crystal; space group; case; method; remark; result
clean NiAl(110); -; "C atom (in a molecule with no bond to the surface; bonded to H, 2 C and Pt; one of 4 alike) of intact adsorbed Pt(MeCp)Me3, surface coverage 1.08 nm⁻²"; r2SCAN on r2SCAN+rVV10 geometries; -; "net Bader charge of the carbon atom in the ground state -0.13 e; final-state partial charge on C from Bader analysis, including the charge of the core hole -1.23 e; change in adsorbate Bader electron population from the ground state to the core-hole state (overestimates electron transfer) 0.36; spread of the C 1s initial-state shifts across like atoms (highest minus lowest) 0.29 eV"
gaseous RuCl(OH); -; name: chloro(hydroxo)ruthenium; binary-encounter-Bethe (BEB) theory on G0W0 levels//ωB97X-D3(BJ); not checked against measurements; "total electron-impact ionization cross section Q_ion(10 eV) 0.0268 Å²; total electron-impact ionization cross section Q_ion(12 eV) 0.496 Å²; total electron-impact ionization cross section Q_ion(15 eV) 2.12 Å²; total electron-impact ionization cross section Q_ion(20 eV) 4.69 Å²; total electron-impact ionization cross section Q_ion(30 eV) 8.01 Å²; total electron-impact ionization cross section Q_ion(50 eV) 10.7 Å²"
zinc blende ZnS doped with 50% Cd on the cation sites; -; fully relaxed Zn₂₄Cd₂₄S₄₈ supercell, one special quasi-random structure; DFT-r2SCAN; not checked against measurements; a-axis lattice parameter 5.629 Å
protolytic ligand substitution of In(CH₃)₃(g) with CH₃CH(CH₃)OH(g) that produces In(CH₃CH(CH₃)O)(CH₃)₂(g) and releases CH₄(g); -; -; ωB97M-V//ωB97X-D3(BJ); -; "298 K reaction enthalpy -71.1 kJ mol⁻¹; Gibbs free energy change for the reaction at 100 °C and 1 bar -54.7 kJ mol⁻¹; Gibbs free energy change for the reaction at 200 °C and 1 bar -49.7 kJ mol⁻¹; Gibbs free energy change for the reaction at 300 °C and 1 bar -44.6 kJ mol⁻¹; Gibbs free energy change for the reaction at 400 °C and 1 bar -39.3 kJ mol⁻¹"
monoclinic HfO₂; P2₁/c; Nb-on-Hf substitution next to a Ca-on-Hf substitution, charge -2, spin 1/2, about C1 symmetry, nucleus: Ca with 7 O at 2.21 to 2.41 Å, part of the defect, 3.26 Å from the atom with the most spin; DD-PBE0 on HSE06 geometries; -; "quadrupole coupling constant e²qQ/h of ⁴³Ca -1.52 MHz; spin density integrated over the atom's Voronoi cell 0.000 electrons"
an N vacancy near the interface of pseudomorphic Al0.5Ga0.5N on GaN(0001); -; 6.0 Å into the Al0.5Ga0.5N from interface 1, the Ga face, (0001), of GaN against Al0.5Ga0.5N, at a site bonded to 2 Al + 2 Ga; DFT-HSE06; one site in one model; "net spin magnetic moment in charge state +1 0.00 μ_B; shortest Ga-Ga distance across the vacancy in charge state +1 3.14 Å"
α-cristobalite SiO₂(101) slab terminated by 2.4 Me3SiO and 2.4 OH groups per nm² of surface; -; Sn atom (bonded to 4 Cl, and to O of the surface) of intact adsorbed SnCl4, surface coverage 0.61 nm⁻²; PBEsol ΔSCF on r2SCAN+rVV10 geometries; "its lab check passed, but had no case like this; one of several forms of this termination; its calibration, in a metal, may not carry over; less sure, as electrons probably drifted into a level that the hole pulls down"; Sn 3d5/2 BE (vs. E_vac of the adsorbate-free surface, one-point calibration to experiment) 492.89 eV
NH₂ on H-terminated Ge(110), all top-layer Ge dangling bonds capped by H; -; non-dissociative adsorption, θ = 0.74 nm⁻²; HSE06-D3//r2SCAN+rVV10; "not checked against measurements; at best metastable, as a reacted form is lower in r2SCAN+rVV10; a bond of the surface opens"; binding energy to the surface (negative if bound) -0.98 eV